First-principles data

| Crystal | Space group | Case | Functional | Remark | Result |
|---|---|---|---|---|---|
| c-boron phosphide | - | interstitial carbon, neutral, 1e20 defects/cm³ | HSE06 (partly with r2SCAN force constants) + T-matrix and Boltzmann transport | the same calculation in r2SCAN missed its lab check; from a small supercell, whose images affect the defect strongly | mean phonon scattering rate at 1.5 THz due solely to defect-induced IFC changes 0.75 ns⁻¹; mean phonon scattering rate at 2 THz due solely to defect-induced IFC changes 2.8 ns⁻¹; mean phonon scattering rate at 3 THz due solely to defect-induced IFC changes 28 ns⁻¹; mean phonon scattering rate at 4 THz due solely to defect-induced IFC changes 220 ns⁻¹; mean phonon scattering rate at 6 THz due solely to defect-induced IFC changes 170 ns⁻¹; mean phonon scattering rate at 8 THz due solely to defect-induced IFC changes 110 ns⁻¹ |
| monoclinic hafnium oxide | P2_1/c | arsenic substitutional on oxygen, threefold O site, charge +5, As relaxed off the site, like an interstitial beside a vacancy, no free-carrier scattering, 1e20 defects/cm³ | PBEsol (partly with r2SCAN force constants) + T-matrix and Boltzmann transport | the same calculation in r2SCAN missed its lab check on dopants that give free carriers; the defect's scattering is probably a little low; the host's anharmonic force constants fit less well than usual | mean phonon scattering rate at 1.5 THz due solely to defect-induced IFC changes 19 ns⁻¹; mean phonon scattering rate at 2 THz due solely to defect-induced IFC changes 120 ns⁻¹; mean phonon scattering rate at 3 THz due solely to defect-induced IFC changes 150 ns⁻¹; mean phonon scattering rate at 4 THz due solely to defect-induced IFC changes 160 ns⁻¹; mean phonon scattering rate at 6 THz due solely to defect-induced IFC changes 180 ns⁻¹; mean phonon scattering rate at 8 THz due solely to defect-induced IFC changes 190 ns⁻¹ |
| alpha-alumina | R-3c | interstitial iron, neutral, 2 unpaired electrons, 1e20 defects/cm³ | PBEsol (partly with r2SCAN force constants) + T-matrix and Boltzmann transport | the same calculation in r2SCAN missed its lab check; leaves out scattering by the defect's spin or reorientation | mean phonon scattering rate at 2 THz due solely to defect-induced IFC changes 5.8 ns⁻¹; mean phonon scattering rate at 3 THz due solely to defect-induced IFC changes 41 ns⁻¹; mean phonon scattering rate at 4 THz due solely to defect-induced IFC changes 150 ns⁻¹; mean phonon scattering rate at 6 THz due solely to defect-induced IFC changes 250 ns⁻¹; mean phonon scattering rate at 8 THz due solely to defect-induced IFC changes 180 ns⁻¹; mean phonon scattering rate at 12 THz due solely to defect-induced IFC changes 160 ns⁻¹ |
| ZnInGaO4 | R3m | Co on In's site, ordered model, neutral, 1e20 defects/cm³ | HSE06 (partly with r2SCAN force constants) + T-matrix and Boltzmann transport | the same calculation in r2SCAN missed its lab check; the real, disordered material conducts heat much less well | mean phonon scattering rate at 0.5 THz due solely to defect-induced IFC changes 0.0052 ns⁻¹; mean phonon scattering rate at 1 THz due solely to defect-induced IFC changes 0.081 ns⁻¹; mean phonon scattering rate at 1.5 THz due solely to defect-induced IFC changes 0.42 ns⁻¹ |
| 2H-aluminum nitride | - | interstitial gold, charge +1, no free-carrier scattering, 1e20 defects/cm³ | r2SCAN + T-matrix and Boltzmann transport | this method missed its lab check on dopants that give free carriers; the defect's scattering is probably a little low; rough, as an atom is too loosely held to be harmonic | mean phonon scattering rate at 2 THz due solely to defect-induced IFC changes 1.0 ns⁻¹; mean phonon scattering rate at 3 THz due solely to defect-induced IFC changes 9.6 ns⁻¹; mean phonon scattering rate at 4 THz due solely to defect-induced IFC changes 96 ns⁻¹; mean phonon scattering rate at 6 THz due solely to defect-induced IFC changes 140 ns⁻¹; mean phonon scattering rate at 8 THz due solely to defect-induced IFC changes 160 ns⁻¹; mean phonon scattering rate at 12 THz due solely to defect-induced IFC changes 210 ns⁻¹ |
| β-Ga2O3 | C2/m | Na on Ga's site, octahedral Ga site, neutral, 1e20 defects/cm³ | r2SCAN + T-matrix and Boltzmann transport | this method missed its lab check; the longest shear waves are probably too slow; rough, as an atom is too loosely held to be harmonic | mean phonon scattering rate at 1 THz due solely to defect-induced IFC changes 110 ns⁻¹ |
| ZB gallium arsenide | - | interstitial tantalum, charge +2, 3 unpaired electrons, no free-carrier scattering, 1e20 defects/cm³ | HSE06 (partly with r2SCAN force constants) + T-matrix and Boltzmann transport | the same calculation in r2SCAN missed its lab check on dopants that give free carriers; the defect's scattering is probably a little low; leaves out scattering by the defect's spin or reorientation | mean phonon scattering rate at 0.5 THz due solely to defect-induced IFC changes 0.014 ns⁻¹; mean phonon scattering rate at 1 THz due solely to defect-induced IFC changes 0.28 ns⁻¹; mean phonon scattering rate at 1.5 THz due solely to defect-induced IFC changes 3.0 ns⁻¹; mean phonon scattering rate at 2 THz due solely to defect-induced IFC changes 62 ns⁻¹; mean phonon scattering rate at 3 THz due solely to defect-induced IFC changes 100 ns⁻¹; mean phonon scattering rate at 4 THz due solely to defect-induced IFC changes 97 ns⁻¹ |
| zincite (zinc oxide) | - | interstitial sodium, charge +1, no free-carrier scattering, 1e20 defects/cm³ | PBEsol (partly with r2SCAN force constants) + T-matrix and Boltzmann transport | the same calculation in r2SCAN missed its lab check on dopants that give free carriers; the defect's scattering is probably a little low; the longest shear waves are probably too slow | mean phonon scattering rate at 0.5 THz due solely to defect-induced IFC changes 0.040 ns⁻¹; mean phonon scattering rate at 1 THz due solely to defect-induced IFC changes 0.56 ns⁻¹ |
| 4H-SiC | P63mc | interstitial Ti, 4H polytype, charge +2, 2 unpaired electrons, no free-carrier scattering, 1e20 defects/cm³ | HSE06 (partly with r2SCAN force constants) + T-matrix and Boltzmann transport | the same calculation in r2SCAN missed its lab check on dopants that give free carriers; the defect's scattering is probably a little low; leaves out scattering by the defect's spin or reorientation; from a small supercell, whose images affect the defect strongly | mean phonon scattering rate at 2 THz due solely to defect-induced IFC changes 0.066 ns⁻¹; mean phonon scattering rate at 3 THz due solely to defect-induced IFC changes 0.39 ns⁻¹; mean phonon scattering rate at 4 THz due solely to defect-induced IFC changes 1.4 ns⁻¹; mean phonon scattering rate at 6 THz due solely to defect-induced IFC changes 16 ns⁻¹; mean phonon scattering rate at 8 THz due solely to defect-induced IFC changes 110 ns⁻¹; mean phonon scattering rate at 12 THz due solely to defect-induced IFC changes 170 ns⁻¹ |
| zinc-blende boron nitride | - | interstitial tungsten, neutral, 1e20 defects/cm³ | PBEsol (partly with r2SCAN force constants) + T-matrix and Boltzmann transport | the same calculation in r2SCAN missed its lab check; from a small supercell, whose images affect the defect strongly | mean phonon scattering rate at 3 THz due solely to defect-induced IFC changes 3.0 ns⁻¹; mean phonon scattering rate at 4 THz due solely to defect-induced IFC changes 12 ns⁻¹; mean phonon scattering rate at 6 THz due solely to defect-induced IFC changes 130 ns⁻¹; mean phonon scattering rate at 8 THz due solely to defect-induced IFC changes 310 ns⁻¹; mean phonon scattering rate at 12 THz due solely to defect-induced IFC changes 360 ns⁻¹; mean phonon scattering rate at 16 THz due solely to defect-induced IFC changes 290 ns⁻¹ |